Computed values

We ran HISS on N on Si's site near the interface of nitrided SiO2 on Si(001) (2.6 Å into the Si from interface 1) (remark: one site in one model; includes a wider rearrangement of the stack; the same calculation in HSE06 missed its lab check) and found that its 0/-1 CTL with respect to the VBM of Si is 0.85 eV.